crystal, space group, system, functional, remark, E_f [eV]
Rb2OsF6, Fm-3m, "neutral F vacancy, 36-atom cell, from the pure elements", DFT-PBEsol, -, 4.66
CoNiSi₄, No. 59, "neutral interstitial H (Hᵢ), 24-atom cell, chemical potentials of the pure elements", AM05, doubtful: it includes the strain energy of another functional's geometry, 0.81